## reaction Mo(CO)6* → Mo(CO)5* + CO* on Si-terminated tetragonal MoSi2(112) precovered with 2.4 Cl per nm², 1.65 nm² cell
r2SCAN+rVV10//rev-vdW-DF2 results
remark: the same calculation in rev-vdW-DF2 missed its lab check on clean surfaces' barriers
intrinsic activation energy of the surface step, from the adsorbed reactant: 0.58 eV
ETS − E(separately adsorbed products): 1.36 eV
ETS − E(gas-phase reactant): -0.02 eV

## two-atom system of uncharged La and Hg in free space, lowest electronic state found, classical scattering by the repulsive part of the potential, by centre-of-mass energy
scalar-relativistic LDA results
remark: not checked against measurements
momentum transfer cross-section σmt at a collision energy of 100 eV: 5.91 Å²
momentum transfer cross-section σmt at a collision energy of 300 eV: 3.88 Å²
momentum transfer cross-section σmt at a collision energy of 1000 eV: 2.30 Å²
momentum transfer cross-section σmt at a collision energy of 3000 eV: 1.30 Å²

## amorphous InGaZnO4 (a-InGaZnO4), Ga atom (bonded to 4 O; 3.71 Å from the defect) at interstitial H (charge +1; as a hydroxyl; nearest metals Zn at 2.2 Å, Ga at 2.3 Å, In at 2.4 Å, In at 2.6 Å and Zn at 2.7 Å)
LAK on r2SCAN geometries results
remark: such values missed their lab check; a learned potential made the glass
⁷¹Ga NMR quadrupolar coupling parameter C_Q: 19.0 MHz

## gaseous GeH(SiH3), name: hydrido(silyl)germanium
B2GP-PLYP-D3(BJ)//ωB97X-D3(BJ) results
vertical ionization energy: 8.71 eV

## quartz (SiO2) in P3_221, P incorporated on the Si sublattice, net spin 0 μB at charge +1 and 1 μB at charge 0
r2SCAN results
remark: one charge is never the lowest (negative U); such values missed their lab check
Franck–Condon relaxation energy in charge state +1 after a vertical transition from charge state 0: 3.62 eV
S (q = +1, from the q = 0 geometry): 85
1D effective phonon energy ħΩ, charge +1, +1/0 CCD: 40 meV
1D effective phonon energy ħΩ, charge 0, +1/0 CCD: 42 meV
emission linewidth at 0 K for hole capture by the 0 charge state: 0.82 eV

## a-HfO2 with an OH site density of 6.7 sites/nm², reaction [C4H9S]* + HfCp2Cl2 → Cl* + [C4H9S]Hf(C5H5)2Cl (HfCp2Cl2 = dichlorobis(cyclopentadienyl)hafnium) at a full inhibitor layer of butanethiol (bound by BuSH + OH* → C4H9S* + H2O; 3.3 per nm²), 1.19 nm² cell, gas at 10 Pa
transition-state theory on optB88-vdW//r2SCAN+rVV10 results
remark: not checked against measurements; one patch of a glass that a learned potential made; the separated products may be too high; with estimated vibrations
Arrhenius desorption energy E_des of the gaseous product, T = 250 °C: 1.15 eV
log10 of the desorption rate constant of the gaseous product in s⁻¹ at 250 °C: 9.5

## wurtzite GaN in P63mc, interstitial Cu, charge +1, no free-carrier scattering, 1e20 defects/cm³, averaged over directions
r2SCAN + T-matrix and Boltzmann transport results
remark: this method missed its lab check on dopants that give free carriers; the defect's scattering is probably a little low
κL reduction at 300 K: 55 %
defect-induced thermal resistivity at 300 K: 5.1 m K/kW

## PtF5⁺ → PtF4⁺ + F (gas phase)
ωB97M-V//ωB97X-D3(BJ) results
remark: not checked against measurements; far from the other functionals
ΔE of dissociation at 0 K: 0.79 eV

## β-Si3N4(0001) with 6.0 OH and 6.0 NH per nm², reaction O-H* + HfCp(NMe2)3 → O-Hf(NMe2)3* + CpH (HfCp(NMe2)3 = (cyclopentadienyl)tris(dimethylamido)hafnium), 1.50 nm² cell
optB88-vdW//r2SCAN+rVV10 results
remark: not checked against measurements; the gaseous product is hardly bound there; the slab has a lower form
energy of the adsorbed products relative to the separated reactants: -0.45 eV

## GeO2 in P4_2/mnm, slip on (110) with slip vector [001], between atomic planes 0.70 Å apart
LDA on r2SCAN geometries results
remark: not checked against measurements
unstable stacking fault energy γ_usf with relaxation only normal to the slip plane: 2286 mJ/m²

## Al substituting for Ru at the coincidence interface of RuAl(110) with N-terminated TiN(111), one antisite atom per 1.64 nm², matched at 13:21 surface cells, rotated by 11.3°, TiN strained by 1.7% and -1.2%
PBEsol results
remark: not checked against measurements; an idealized interface, with no sites tried inside the TiN
E_seg,min (from a substitutional site in bulk RuAl, negative if bound): -1.49 eV

## In substituting for one Si atom at a depth of 3.1 Å in Si-terminated PtSi(011), axes b < a < c
rev-vdW-DF2 results
remark: this method missed its lab check on pure metals
substitution energy of In for Si (In referenced to gas-phase InH3 minus 3/2 H2, Si to solid Si): -1.46 eV
E_seg (vs. equivalent site 5.1 Å deep, negative when this site is preferred): -0.01 eV

## the first transition state in the aqueous cleavage of the Si-O bond of Si(OSi(OH)3)2F-OSi(OH)3 (a cluster model of SiO2) by H3PO4, 3 further explicit waters, etchant at 1 mol/L, associative path; at this point: Si-O forms
B3LYP-D4/C-PCM results
Si–O(leaving group) distance: 1.624 angstrom
absolute value of the imaginary frequency: 76 cm-1
length of the forming Si–O bond: 2.285 angstrom
angle between the forming bond and the leaving-group bond: 80 °

## gas-phase dissociative ionization e⁻ + SnEt2 → SnEt⁺ + C2H5 + 2 e⁻
PBE0-D3(BJ)//ωB97X-D3(BJ) results
remark: not checked against measurements
thermochemical threshold at 0 K: 8.78 eV

## bulk diffusion of S in Cu
PBEsol results
remark: the same calculation in r2SCAN missed its lab check
energy of S in the substitutional position above its ground-state configuration there: 0.00 eV
relative energy of the substitutional S–vacancy pair on Cu sites, referenced to the most stable S state there: 0.87 eV

## YNb6Sn6 in P6/mmm, r2SCAN structure
PBEsol + Boltzmann transport with a constant mean free path results
remark: the same calculation in r2SCAN missed its lab check
ordinary Hall coefficient for B ∥ a and ωcτ ≪ 1 at 295 K (RH < 0 for electrons): -14.7 ×10⁻¹⁰ m³/C
normal Hall coefficient at 295 K in a weak magnetic field parallel to c (negative for n-type conduction): -4.07 ×10⁻¹⁰ m³/C
orientationally averaged weak-field ordinary Hall coefficient at 295 K: -11.1 ×10⁻¹⁰ m³/C